Calculated properties

Formula & Symmetry & Method & Result \\
\hline
ordered Ga$_{0.2}$Al$_{0.8}$As & R3m & HSE06 & computed band gap 2.02 eV \\
ThBiSb & I4/mmm & r²SCAN+rVV10 & volume 30.8 Å³/atom \\
Hg$_2$TiO$_4$ & Fddd & r²SCAN+U & magnetic moment 0.00 μB/atom \\
Li$_2$Te (lithium telluride) & P6$_3$/mmc & MPB, on r²SCAN with the gap of HSE06 & shortest wavelength at which a waveguide's dispersion is anomalous 754 nm \\
Fe$_3$Ir & Fm$\bar{3}$m & r2SCAN & largest atomic moment 3.08 μB; magnetisation 2.20 T; size of the spin polarisation at Fermi level 18 %; lead of parallel spins over the best other order 177 meV per magnetic atom \\
InGaSe$_3$ & C2/m & r²SCAN+rVV10 & formation energy -0.64 eV/atom \\
La$_2$NbCo$_3$Be$_{12}$ & P6/mmm & r2SCAN & density 5.16 g/cm³; energy above competing phases 95 meV/atom; cohesive energy 4.22 eV/atom; states at Fermi level 0.21 per eV per atom \\
BeSeO$_4$ (beryllium selenate) & I$\bar{4}$ & HSE06 & computed least direct gap 6.91 eV; computed band gap with spin-orbit coupling 6.56 eV \\
Rb$_6$MgTl$_6$Sn$_6$ & R$\bar{3}$ & r2SCAN & density 5.63 g/cm³; energy above competing phases 31 meV/atom; cohesive energy 2.23 eV/atom \\
AlSiAsO$_5$ & C2/m & HSE06 & computed band gap 4.84 eV \\
Y$_2$AlTeSeBr$_3$Cl$_2$ & P$\bar{1}$ & r2SCAN & density 3.50 g/cm³; energy above competing phases 27 meV/atom; cohesive energy 4.22 eV/atom \\
BeZn$_8$As$_6$ & Cmm2 & r2SCAN & density 5.81 g/cm³; energy above competing phases 19 meV/atom; cohesive energy 2.38 eV/atom \\